First-principles data

| Formula | Space group | System | Method | Remark | Result |
|---|---|---|---|---|---|
| interstitial-type O defect near the interface of a monoclinic ZrO₂(001) layer on non-crystalline SiO₂ | - | 2.4 Å into the monoclinic ZrO2 from interface 1, bonded to 1 O at charge +2, bonded to 1 Si + 1 Zr at charge -2 | DFT-HSE06 | one site in one model; the defect moves or rebonds away from this site; this method missed its lab check | isotropic hyperfine coupling constant A_iso of the 17O nucleus with the most spin density, charge state -1 -68.3 MHz |
| alpha-quartz silicon dioxide | P3₂21 | complex of arsenic incorporated on the silicon sublattice and carbon incorporated on the oxygen sublattice, total magnetic moment 0 μB for q = +1 and 1 μB for q = 0 | DFT-HSE06 | it has rearranged away from the named sites; the same atoms are lower as another defect; such energies were too low in their lab check | classical (Franck-Condon) emission energy for radiative electron capture at charge +1 3.37 eV; vertical photoionization energy for electron emission from charge state 0 6.22 eV; vertical emission energy for radiative capture of a hole by the defect in charge state 0 1.60 eV; vertical valence-band-to-defect transition energy, initial charge +1 4.46 eV |